According to PBE, the (0001) surface of β-Ge3N4 (P63/m) (7.7 Å film) has an ionization potential of 5.93 eV. According to WC, Hg substituting for Al (next to 4 P) in In5Al2P6As (Imm2) (1 in 4) (remark: doubtful: it includes the strain energy of another functional's geometry) has a substitution energy of 1.53 eV. According to WC, Y_Sc in ScTe (scandium monotelluride) (P63/mmc) (25% Y doping) has a density of states within about 0.4 eV of the Fermi level of 0.600 states/eV per atom. At the PBEsol+D3(BJ) level, KCuS2(100) surface (Cmcm) (13.5 Å thick) (remark: doubtful: it includes the strain energy of another functional's geometry) shows a surface energy of 0.41 J/m2. According to r2SCAN, WC-type niobium mononitride(11-20) surface (P-6m2) (5.9 Å thick) has a density of states within about 0.2 eV of the Fermi level of 0.586 states/eV per atom. At the LDA level, CoRu(110) surface (P4/mmm) (10.8 Å thick) (remark: doubtful: it includes the strain energy of another functional's geometry) shows a surface energy of 3.40 J/m2. At the LDA level, Cu3Sn (P63/mmc) (remark: doubtful) shows a density of states within about 0.2 eV of the Fermi level of 0.282 states/eV per atom. In experiments on Li3Bi (Fm-3m), the ionisation energy is 3.6 eV (photoemissive threshold). At the HSE06+D3(BJ) level, the (0001) surface of Li3Bi (trilithium bismuthide) (P63/mmc) (17.0 Å thick) shows an ionization potential of 3.33 eV. According to HSE06@PBE, the (110) surface of ZrSnS4 (Imma) (7.7 Å film) has a calculated band gap of 1.86 eV. According to PBEsol+D3(BJ), a neutral Na vacancy (4-fold site) in NaS2 (I-42d) (24-atom cell, Na-rich) (remark: doubtful: it includes the strain energy of another functional's geometry) has a formation energy of 3.11 eV. At the PBE+D3(BJ) level, a neutral Sr vacancy in fluorite-type SrCl2 (Fm-3m) (24-atom cell, Sr-rich) (remark: doubtful: it includes the strain energy of another functional's geometry) shows a formation energy of 10.22 eV. According to MACE-MPA-0 (machine-learned potential), Mg2ZnO3 (P-3m1) has a volume of 9.8 Å³/atom. According to PBEsol, neutral V_O (4-fold site) in polar orthorhombic zirconium oxide (24-atom cell, O-rich growth conditions) has a formation energy of 5.96 eV. According to r2SCAN+D3(BJ), ordered Hf0.6Zr0.4S2 (C2/m) (remark: doubtful) has an electron effective mass of 0.68 m_e. At the PBE level, MgPb(001) surface (C2/m) (16.1 Å thick) shows a surface energy of 0.35 J/m2. At the LDA level, SrZn3Cu2 (P6/mmm) shows a density of states within about 0.4 eV of the Fermi level of 0.474 states/eV per atom. At the LDA level, the (111) surface of Fe (elemental iron) (Fm-3m) (3.9 Å thick) (remark: doubtful) shows a density of states within about 0.2 eV of the Fermi level of 1.967 states/eV per atom. At the rev-vdW-DF2 level, an ultrathin sheet of 3R-molybdenum(IV) telluride (1L) shows a formation energy of -0.14 eV/atom. At the PBE level, SnSi5(11-20) surface (P3m1) (8.0 Å film with H-terminated surfaces) shows an electron affinity of 3.52 eV. According to PBEsol, a (0001) surface slab of Sb (elemental antimony) (≈7 Å thick, Sb → Sn substitution at the outermost Sb sites) has a mean distance to the nearest neighbour of 2.879 Å, a height between the outermost atoms of 5.206 Å and a distance from a replaced site to the nearest atom of the rest of the film of 2.879 Å. According to LDA, HfTaS2Se2 (P2/m) (remark: doubtful: it includes the strain energy of another functional's geometry) has a formation energy of -1.30 eV/atom. According to r2SCAN, MgBe2As2(11-20) surface (P-3m1) (15.1 Å thick) has an ionization potential of 4.62 eV. At the r2SCAN level, Co_Ni in fluorite-type nickel disilicide (25% Co doping) (remark: doubtful) shows a density of states within about 0.4 eV of the Fermi level of 0.139 states/eV per atom. According to PBE+D3(BJ), WMo2ReS8 (Pmm2) has a density of states within about 0.4 eV of the Fermi level of 0.238 states/eV per atom.